Mg₄W₂O₉ (space group C2/c, No. 15) | r²SCAN+U (remark: without LO-TO splitting) | top zone-centre optical mode 832 cm⁻¹
C₁₄H₁₆N₁₄Zn (space group C2/m, No. 12), conduction electrons | r²SCAN with spin–orbit coupling | thermoelectric power (TEP) at 600 K with doping of 1e+18 per cubic centimetre -672 uV/K | thermoelectric power (TEP) at 600 K with doping of 1e+19 per cubic centimetre -474 uV/K | thermoelectric power (TEP) at 600 K with doping of 1e+20 per cubic centimetre -277 uV/K | thermoelectric power (TEP) at 600 K with doping of 1e+21 per cubic centimetre -93 uV/K